Calculated properties

r²SCAN predicts that an H atom (neighbours Ga at 1.63 Å (which has 3 O), In at 2.27 Å (5 O); nearest O at 2.63 and 2.65 Å) at an O vacancy holding one H (charge 0; as H on metal; the missing O was bonded to 3 Ga; nearest metals Ga at 1.6 Å, Ga at 1.9 Å, Ga at 2.3 Å, In at 3.3 Å and In at 3.7 Å) in amorphous In-Ga-O with In:Ga = 1:2 (remark: not checked against measurements; a learned potential made the glass; it may ionize in a larger cell; this form is never the stable one in HSE06) has an isotropic ¹H hyperfine coupling of 174 MHz, a principal ¹H hyperfine value (smallest in size) of 170 MHz, a principal ¹H hyperfine value (middle in size) of 173 MHz and a principal ¹H hyperfine value (largest in size) of 180 MHz. rev-vdW-DF2 gives the transition state for diffusion of N into the Al-terminated θ-CuAl2(001) surface (N loading 5.5 atoms/nm² (4 per cell), one atom—the most weakly bound—between its preferred sites ≤ 2.15 Å and 2.15–5 Å deep, rest of the layer on the surface) a vibrational frequency of N in the fixed host (lower of two modes across the path) of 492 cm⁻¹ and a vibrational frequency of N in the fixed host (higher of two modes across the path) of 700 cm⁻¹. r²SCAN+rVV10 gives a free-standing rutile (P42/mnm) SnO₂(110) slab with 4 cation layers (2 by 1 cell, each surface having taken up 2 HF for every 43 Å²) (remark: not checked against measurements; sensitive to the arrangement of H; the k-mesh can miss a band edge) an electron affinity (from the bulk band edge, mean of both faces) of 6.75 eV. HSE06 on r²SCAN geometries predicts that an O atom (bonded to 1 In and 2 Ga; 3.25 Å from the defect) at an O vacancy holding one H (charge -1; as H on metal; the missing O was bonded to 2 In and 2 Ga; nearest metals Ga at 1.8 Å, In at 2.4 Å, Ga at 2.5 Å, In at 3.1 Å and In at 3.3 Å) in amorphous InGaZnO_x (In/Ga/Zn molar ratio 2/3/1) (remark: such values missed their lab check; a learned potential made the glass; it may ionize in a larger cell; metals trap two of the electrons, and in HSE06 such forms are almost never as stable as charge +1) has a quadrupole coupling C_Q of ¹⁷O of 5.96 MHz. r²SCAN + T-matrix and Boltzmann transport gives Sn on C's site in 3C-SiC (F-43m) (charge +3, 3 unpaired electrons, no free-carrier scattering) (remark: this method missed its lab check on dopants that give free carriers; the defect's scattering is probably a little low; leaves out scattering by the defect's spin or reorientation; may not be converged in the phonon mesh) a lattice thermal conductivity at 300 K (1e17 defects/cm³) of 502 W/(m K), a lattice thermal conductivity at 300 K (1e18 defects/cm³) of 481 W/(m K), a lattice thermal conductivity at 300 K (1e19 defects/cm³) of 382 W/(m K) and a lattice thermal conductivity at 300 K (1e20 defects/cm³) of 176 W/(m K). RPBE//rev-vdW-DF2 predicts that atomic H adsorbed on Al-terminated γ-TiAl(110) precovered with 15.3 Al per nm² (1.37 nm² cell) (remark: the same calculation in rev-vdW-DF2 missed its lab check on clean surfaces) has a formation energy (against H2(g)) of -0.31 eV and a change in adsorption energy from the clean surface (positive if weaker) of 0.10 eV. r²SCAN+rVV10//rev-vdW-DF2 predicts that dmap adsorbed on Ni/Si-terminated NiSi(111) precovered with 13.0 Si per nm² (1.54 nm² cell, dmap: 1-dimethylamino-2-propoxide) (remark: the same calculation in rev-vdW-DF2 missed its lab check on clean surfaces; the search may have missed a lower arrangement of the layer) has a formation energy (against CH4(g), H2O(g), NH3(g) and H2(g)) of 3.18 eV. r²SCAN predicts that substitutional Sn on the Al site at a mixed-type threading dislocation with b = a + c in AlN (P6₃mc, hexagonal) (b = 1/3⟨11-23⟩, line direction [0001], slip plane (11̄00), lowest-energy core found, one defect every 10.0 Å along the line) has a distance from Sn to its nearest atom (in the bulk, charge +1) of 2.03 Å and a Löwdin charge of Sn (in the bulk, charge +1) of 1.47 e. LAK on r²SCAN geometries gives a Zn atom (bonded to 4 O; 3.60 Å from the defect) at interstitial H (charge +1; as a hydroxyl; nearest metals Zn at 2.4 Å, Ga at 2.4 Å, Zn at 2.5 Å, Zn at 2.7 Å and Ga at 2.9 Å) in amorphous Ga-Zn oxide (Ga:Zn = 1:2) (remark: such values missed their lab check; a learned potential made the glass) a quadrupole coupling C_Q of ⁶⁷Zn of 25.0 MHz. RPBE//rev-vdW-DF2 gives the reaction Ir(EtCp)(chd)* → Ir(cyclo[CH2CHCHCHCHCH])(EtCp)* + H* on Ir(111) precovered with 5.6 NH per nm² (1.61 nm² cell, chd: 1,3-cyclohexadiene) (remark: counts from the reactant's rearranged layer; the search may have missed a lower arrangement of the layer; it binds differently on the clean surface) an energy of the transition state less that on the clean surface, both relative to the gas of 1.32 eV. RPBE//rev-vdW-DF2 gives adsorbed SiH₂I₂ on the silicon-terminated (101̄2) surface of NbSi₂ already bearing 3.9 N(CH₃)₂ per square nanometer (supercell area of 1.53 nm²) (remark: the same calculation in rev-vdW-DF2 missed its lab check on clean surfaces; an adsorbed state may be short-lived; it may split as it lands) an adsorption energy (negative if bound) of 0.41 eV. harmonic transition-state theory on r²SCAN+rVV10//rev-vdW-DF2 gives the reaction MoH2(EtCp)2* → MoH2(EtCp)* + (EtCp)* on Mo(110) precovered with 9.1 CO per nm² (supercell area of 1.75 nm²) (remark: the same calculation in rev-vdW-DF2 missed its lab check on clean surfaces' barriers; an adsorbate's ring lies on the surface, and has nearly left its metal; an adsorbed state may be short-lived; the barrier may be far too high, as the path may not begin at the reactant's lowest pose; the barrier may be far too high, as the top wasn't joined to the reactant; no saddle, as the path falls straight to the products; may be too fast, as any rise to the separated fragments isn't counted) a log10 of the forward rate constant in s⁻¹ (200 °C) of 0.2, a log10 of the forward rate constant in s⁻¹ (300 °C) of 2.3 and a log10 of the forward rate constant in s⁻¹ (400 °C) of 3.8.